Calculated properties

When single-layer MoTe2 on a Ru (10-11) electrode is calculated with r2SCAN+rVV10, the work per unit area to rigidly separate the interface is 1.76 J m⁻², the monolayer–substrate separation is 2.29 Å, the contact work function is 5.06 eV and the E_vac(with sheet) − E_vac(without sheet) is -0.657 eV. When monolayer InSe on TaS2 is calculated with r2SCAN+rVV10, the work per unit area to rigidly separate the interface is 0.250 J m⁻², the monolayer–substrate separation is 3.32 Å, the contact work function is 6.14 eV and the E_vac(with sheet) − E_vac(without sheet) is -0.301 eV. We ran r2SCAN+rVV10 on monolayer ZrSe2 on Ga(010) and found that its work per unit area to rigidly separate the interface is 0.786 J m⁻², its monolayer–substrate separation is 2.49 Å, its contact work function is 4.78 eV and its E_vac(with sheet) − E_vac(without sheet) is 0.250 eV. When single-layer ZrSe3 on a W (110) electrode is calculated with r2SCAN+rVV10 (remark: the sheet didn't stay whole), the work per unit area to rigidly separate the interface is 2.27 J m⁻², the monolayer–substrate separation is 2.32 Å, the contact work function is 5.09 eV and the E_vac(with sheet) − E_vac(without sheet) is -0.162 eV.